Formula  System  Theory  Remark  Energy of the heaped or upright form less the flat-lying form [eV]
a 2-atom Sn cluster on α-cristobalite SiO2(101) with 4.9 single silanols per nm²  unreacted with the surface  r2SCAN+rVV10  this method missed its lab check  0.13
supported Rh_5 cluster on bare TiN(100)  unreacted with the surface  r2SCAN+rVV10  this method missed its lab check  -0.85
Cu4 cluster on Ru(0001)  unreacted with the surface  DFT (PBEsol)  the same calculation in r2SCAN+rVV10 missed its lab check  1.06
2-atom rhodium cluster supported on fluorinated α-Al2O3(0001) at a bridging fluorine coverage of 15.3 nm⁻²  unreacted with the surface  rev-vdW-DF2  the same calculation in r2SCAN+rVV10 missed its lab check; the flat form isn't level  -0.02
a 6-atom Al cluster on bare Si(100), with buckled dimers (p(2×2))  unreacted with the surface  rev-vdW-DF2  the same calculation in r2SCAN+rVV10 missed its lab check; the flat form isn't level  1.25
a 6-atom In cluster on monolayer MoS2  unreacted with the surface  DFT (PBEsol)  the same calculation in r2SCAN+rVV10 missed its lab check; a larger cell may hold a lower, longer shape  -0.18